bilayer of WSiGeN4 (N-Ge-N-W-N-Si-N from the bottom) on MoSi2N4 in AbBcBbA CbBaBbC stacking, sites lettered from the bottom, anions in capitals, strained to a common lattice
functional: HSE06-D3(BJ) on r²SCAN+rVV10 geometries
remark: not checked against measurements
electrostatic potential jump from the vacuum below to the vacuum above: 550.0 mV

amorphous Ga-Zn oxide (Ga:Zn = 1:5), O atom (bonded to 1 Ga and 3 Zn; 3.18 Å from the defect) at an O vacancy holding one H (charge -1; as H on metal; the missing O was bonded to 4 Zn; nearest metals Zn at 1.6 Å, Zn at 1.7 Å, Zn at 1.7 Å, Zn at 2.2 Å and Zn at 3.5 Å)
functional: DFT-r2SCAN
remark: such values missed their lab check; a learned potential made the glass; metals trap two of the electrons, and in HSE06 such forms are almost never as stable as charge +1
C_Q(¹⁷O): -3.49 MHz
quadrupole asymmetry parameter η: 0.66

Ta(OH)2Cl3 + H2O → Ta(OH)3Cl2 + HCl (gas-phase protonolysis)
functional: PBE0-D3(BJ)//ωB97X-D3(BJ)
remark: the same calculation in ωB97M-V missed its lab check on transition metals' reaction enthalpies
heat of reaction ΔH at 298 K: 4.3 kJ/mol

La on Hf's site in a stack of monoclinic HfO2(010) between TiN(001) electrodes with 7.5 more O per nm², 8.5 Å from the electrode's outer plane at interface 1, in the monoclinic HfO2, at a site bonded to 7 O, 9.4×10¹³ per cm²
functional: LAK
remark: one site in one model; not checked against measurements
defect formation energy with EF fixed at the electrode's Fermi level and bulk dhcp La and hcp Hf as reservoirs: 2.21 eV